Calculated properties

## a-In-Ga-O (cation ratio In:Ga = 2:1), In atom (bonded to 5 O at 2.05 to 2.27 Å), sample 8, generated by quenching, no defect introduced
HSE06 on r2SCAN geometries results
remark: such values missed their lab check, which had only other elements; a learned potential made the glass
QCC C_Q for In-115: -196 MHz